Simulation summary

Calculations on the aqueous conversion of [VO(C3H2O4)(OH)(H2O)2] (distorted octahedral, singlet, ligand bound by 2 carboxyl O) to [VO2(C3H3O4)(H2O)] (trigonal bipyramidal, singlet, ligand bound by 2 carboxyl O, protonated at carboxyl O) (balanced by liquid water; ligand, in any protonation state: malonate) with PBE0-D3(BJ)/SMD//B3LYP-D4 with no outer waters (remark: not checked against measurements) yield a ΔG⦵ at 25 °C of -2.3 kJ mol⁻¹.
Calculations on the aqueous conversion of [Cu(C6H5O7)(H2O)3]⁻ (octahedral, doublet, ligand bound by 1 alcohol OH and 2 carboxyl O, protonated at coordinated alcohol O) to [Cu(C6H5O7)(H2O)4]⁻ (octahedral, doublet, ligand bound by 1 alcohol OH and 1 carboxyl O, protonated at coordinated alcohol O) (balanced by liquid water; ligand, in any protonation state: citrate) with PBE0-D3(BJ)/SMD//B3LYP-D4 with no outer waters (remark: not checked against measurements) yield a ΔG⦵ at 25 °C of 18.1 kJ mol⁻¹.
Calculations on the aqueous conversion of [Co(C6H4O2)2]²⁻ (tetrahedral, quartet, ligand bound by 4 phenolic O) to [Co(C6H4O2)2(H2O)]²⁻ (trigonal bipyramidal, quartet, ligand bound by 4 phenolic O) (balanced by liquid water; ligand, in any protonation state: catecholate) with ωB97M-V/SMD//B3LYP-D4 with 12 explicit outer waters and a learned potential's vibrations (remark: not checked against measurements; unsure by about 10 kJ/mol) yield a ΔG⦵ at 25 °C of 13.0 kJ mol⁻¹.
Calculations on the aqueous conversion of [Ga(HO2)2(H2O)4]⁺ (octahedral, singlet, ligand bound by 2 O, protonated at O ×2) to [Ga(HO2)2(H2O)3]⁺ (trigonal bipyramidal, singlet, ligand bound by 2 O, protonated at O ×2) (balanced by liquid water; ligand, in any protonation state: peroxide) with PBE0-D3(BJ)/SMD//B3LYP-D4 with no outer waters (remark: not checked against measurements) yield a ΔG⦵ at 25 °C of 11.1 kJ mol⁻¹.
Calculations on the aqueous conversion of [Fe(CN)5(H2O)]³⁻ (octahedral, singlet, ligand bound by 5 C) to [Fe(CN)5]³⁻ (trigonal bipyramidal, quintet, ligand bound by 5 C) (balanced by liquid water; ligand, in any protonation state: cyanide) with PBE0-D3(BJ)/SMD//B3LYP-D4 with no outer waters (remark: not checked against measurements; a species may have a lower form) yield a ΔG⦵ at 25 °C of 41.1 kJ mol⁻¹.
Calculations on the aqueous conversion of [Cu(NO3)(H2O)3] (tetrahedral, singlet, ligand bound by 1 O) to [Cu(NO3)(H2O)] (linear, singlet, ligand bound by 1 O) (balanced by liquid water; ligand, in any protonation state: nitrate) with ωB97M-V/SMD//B3LYP-D4 with no outer waters (remark: not checked against measurements) yield a ΔG⦵ at 25 °C of -9.6 kJ mol⁻¹.
With ωB97M-V/SMD//B3LYP-D4 with no outer waters, we obtain for the aqueous conversion of [Ca(C6H4O2)(H2O)6] (capped octahedral, singlet, ligand bound by 1 phenolic O) to [Ca(C6H4O2)(H2O)7] (square antiprismatic, singlet, ligand bound by 1 phenolic O) (balanced by liquid water; ligand, in any protonation state: catecholate) (remark: not checked against measurements) a ΔG⦵ at 25 °C of 5.5 kJ mol⁻¹.
Calculations on the aqueous conversion of [In(H3SiO4)(OH)(H2O)4]⁺ (octahedral, singlet, ligand bound by 1 O, protonated at O ×3) to [In(H3SiO4)(OH)(H2O)5]⁺ (pentagonal bipyramidal, singlet, ligand bound by 1 O, protonated at O ×3) (balanced by liquid water; ligand, in any protonation state: silicate) with PBE0-D3(BJ)/SMD//B3LYP-D4 with no outer waters (remark: not checked against measurements) yield a ΔG⦵ at 25 °C of 21.3 kJ mol⁻¹.
With ωB97M-V/SMD//B3LYP-D4 with no outer waters, we obtain for the formation of trigonal-bipyramidal [GaF(OH)(H2O)3]⁺(aq) from octahedral [GaF(OH)(H2O)4]⁺(aq) (both singlets) (mass-balanced with liquid-phase water) (remark: not checked against measurements) a ΔG⦵ at 25 °C of 12.0 kJ mol⁻¹.
With ωB97M-V/SMD//B3LYP-D4 with no outer waters, we obtain for the aqueous conversion of [Nb(O2)3(H2O)]⁻ (roughly capped octahedral, singlet, ligand bound by 6 O) to [Nb(HO2)(O2)2(OH)]⁻ (pentagonal pyramidal, singlet, ligand bound by 5 O, protonated at O) (balanced by liquid water; ligand, in any protonation state: peroxide) (remark: not checked against measurements) a ΔG⦵ at 25 °C of 18.1 kJ mol⁻¹.
Calculations on the aqueous conversion of [Zn(C3H2O4)2(H2O)]²⁻ (trigonal bipyramidal, singlet, ligand bound by 4 carboxyl O) to [Zn(C3H2O4)2(H2O)2]²⁻ (trigonal bipyramidal, singlet, ligand bound by 3 carboxyl O) (balanced by liquid water; ligand, in any protonation state: malonate) with PBE0-D3(BJ)/SMD//B3LYP-D4 with no outer waters (remark: not checked against measurements) yield a ΔG⦵ at 25 °C of 15.0 kJ mol⁻¹.
Calculations on the aqueous conversion of [Fe(C3H7NO2)(OH)(H2O)4]²⁺ (octahedral, sextet, ligand bound by 1 carboxyl O, protonated at amine N) to [Fe(C3H7NO2)(OH)(H2O)3]²⁺ (trigonal bipyramidal, sextet, ligand bound by 1 carboxyl O, protonated at amine N) (balanced by liquid water; ligand, in any protonation state: β-alaninate) with PBE0-D3(BJ)/SMD//B3LYP-D4 with no outer waters (remark: not checked against measurements) yield a ΔG⦵ at 25 °C of 8.3 kJ mol⁻¹.
Calculations on the aqueous conversion of [Cd(NH2OH)2(H2O)5]²⁺ (distorted pentagonal bipyramidal, singlet, ligand bound by 1 O on N and 1 amine N, protonated at O on N and amine N) to [Cd(NH2OH)2(H2O)4]²⁺ (octahedral, singlet, ligand bound by 2 amine N, protonated at O on N ×2) (balanced by liquid water; ligand, in any protonation state: hydroxylamine) with r2SCAN-D4/SMD//B3LYP-D4 with no outer waters (remark: not checked against measurements) yield a ΔG⦵ at 25 °C of 3.5 kJ mol⁻¹.
Calculations on the aqueous conversion of [Zn(C7H5O2)(H2O)5]⁺ (octahedral, singlet, ligand bound by 1 carboxyl O) to [Zn(C7H5O2)(H2O)4]⁺ (octahedral, singlet, ligand bound by 2 carboxyl O) (balanced by liquid water; ligand, in any protonation state: benzoate) with r2SCAN-D4/SMD//B3LYP-D4 with no outer waters (remark: not checked against measurements) yield a ΔG⦵ at 25 °C of 1.4 kJ mol⁻¹.
With PBE0-D3(BJ)/SMD//B3LYP-D4 with no outer waters, we obtain for the aqueous conversion of [PbCl2(H2O)] (trigonal pyramidal, singlet) to [PbCl2(H2O)2] (seesaw, singlet) (balanced by liquid water) (remark: not checked against measurements) a ΔG⦵ at 25 °C of 3.0 kJ mol⁻¹.
With ωB97M-V/SMD//B3LYP-D4 with no outer waters, we obtain for the aqueous process yielding the trigonal-bipyramidal anion [GeCl5]⁻ from the octahedral anion [GeCl5(H2O)]⁻ (singlet reactant and product) (mass-balanced with liquid-phase water) (remark: not checked against measurements) a ΔG⦵ at 25 °C of -11.8 kJ mol⁻¹.
With ωB97M-V/SMD//B3LYP-D4 with no outer waters, we obtain for the aqueous conversion of [WO2(C3H3O4)(OH)(H2O)] (distorted octahedral, singlet, ligand bound by 2 carboxyl O, protonated at carboxyl O) to [WO2(C3H3O4)(OH)(H2O)] (octahedral, singlet, ligand bound by 2 carboxyl O, protonated at carboxyl O) (ligand, in any protonation state: malonate) (remark: not checked against measurements) a ΔG⦵ at 25 °C of 8.6 kJ mol⁻¹.
With ωB97M-V/SMD//B3LYP-D4 with no outer waters, we obtain for the aqueous conversion of [Hf(SO4)(H2O)7]²⁺ (square antiprismatic, singlet, ligand bound by 1 sulfuryl O) to [Hf(HSO4)(OH)(H2O)6]²⁺ (square antiprismatic, singlet, ligand bound by 1 sulfuryl O, protonated at sulfuryl O) (balanced by liquid water; ligand, in any protonation state: sulfate) (remark: not checked against measurements) a ΔG⦵ at 25 °C of 12.1 kJ mol⁻¹.
Calculations on the aqueous conversion of [Ce(C2H4O2)(OH)(H2O)7]³⁺ (capped square antiprismatic, singlet, ligand bound by 1 carboxyl O, protonated at carboxyl O) to [Ce(C2H4O2)(OH)(H2O)6]³⁺ (square antiprismatic, singlet, ligand bound by 1 carboxyl O, protonated at carboxyl O) (balanced by liquid water; ligand, in any protonation state: acetate) with ωB97M-V/SMD//B3LYP-D4 with no outer waters (remark: not checked against measurements) yield a ΔG⦵ at 25 °C of 6.0 kJ mol⁻¹.
Calculations on the aqueous conversion of [CrO2Cl2(H2O)2] (distorted octahedral, singlet) to [CrO2Cl2] (tetrahedral, singlet) (mass-balanced with liquid-phase water) with ωB97M-V/SMD//B3LYP-D4 with no outer waters (remark: not checked against measurements) yield a ΔG⦵ at 25 °C of -17.6 kJ mol⁻¹.
Calculations on the aqueous conversion of [Ge(HO2)2(OH)4]²⁻ (octahedral, singlet, ligand bound by 2 O, protonated at O ×2) to [Ge(HO2)(O2)(OH)3]²⁻ (trigonal bipyramidal, singlet, ligand bound by 2 O, protonated at O) (balanced by liquid water; ligand, in any protonation state: peroxide) with LC-ωPBE-D3(BJ)/SMD//B3LYP-D4 with no outer waters (remark: not checked against measurements) yield a ΔG⦵ at 25 °C of 9.2 kJ mol⁻¹.
Calculations on the aqueous conversion of [VCl(OH)2(H2O)3] (octahedral, triplet) to [VCl(OH)2(H2O)2] (trigonal bipyramidal, triplet) (mass-balanced with liquid-phase water) with r2SCAN-D4/SMD//B3LYP-D4 with no outer waters (remark: not checked against measurements) yield a ΔG⦵ at 25 °C of 3.8 kJ mol⁻¹.
Calculations on the aqueous conversion of [Hg(C2H3O2)(H2O)3]⁺ (roughly trigonal bipyramidal, singlet, ligand bound by 2 carboxyl O) to [Hg(C2H3O2)(H2O)5]⁺ (octahedral, singlet, ligand bound by 1 carboxyl O) (balanced by liquid water; ligand, in any protonation state: acetate) with LC-ωPBE-D3(BJ)/SMD//B3LYP-D4 with no outer waters (remark: not checked against measurements) yield a ΔG⦵ at 25 °C of 18.4 kJ mol⁻¹.
With PBE0-D3(BJ)/SMD//B3LYP-D4 with no outer waters, we obtain for the aqueous conversion of [MgCl(OH)(H2O)4] (octahedral, singlet) to [MgCl(OH)(H2O)2] (tetrahedral, singlet) (mass-balanced with liquid-phase water) (remark: not checked against measurements) a ΔG⦵ at 25 °C of -1.1 kJ mol⁻¹.